Calculated properties

Formula, Symmetry, Case, Theory, Result
tetragonal Fe2MoPt3 (110) surface, P4/mmm, 7.6 Å thick film, DFT-r2SCAN, work function 4.86 eV
monoclinic O4RuZn, P2/c, -, DFT-r2SCAN, volume 10.6 Å³/atom